Simulation summary

PET-MAD-S 1.6+D3(BJ) (machine-learned potential) gives AgAlP2SeS5 (space group P1) an atomic volume of 20.6 A^3/atom.

DFT (PBEsol) gives CoIrSb2O8 (space group P-1, no. 2) (ε_biax = +0.75% in the (010) plane) an atomic volume of 11.3 A^3/atom.

HSE06 hybrid DFT predicts that La3Ag2NiSn3 (space group P-62m, no. 189) has an atomic volume of 24.8 A^3/atom.

r2SCAN meta-GGA predicts that NiPt3Te4 (space group Fmmm, no. 69) has an atomic volume of 25.8 A^3/atom.